First-principles data

Calculations on the reaction O-H* + Hf(NMe2)4 → O-Hf(NMe2)3* + HNMe2 (Hf(NMe2)4 = tetrakis(dimethylamido)hafnium) at a full inhibitor layer of butanoic acid (bound by nPrCOOH + OH* → C4H7O2* + H2O; 5.0 per nm²) on amorphous HfO₂ with 6.7 OH/nm² (lateral cell area 1.19 nm², under 10 Pa of gas) with transition-state theory on rev-vdW-DF2//r²SCAN+rVV10 (remark: not checked against measurements; from a constrained structure, not a true saddle; one patch of a glass that a learned potential made; with estimated vibrations) yield a log10(k/s⁻¹) from the adsorbed state at 250 °C of -50.4.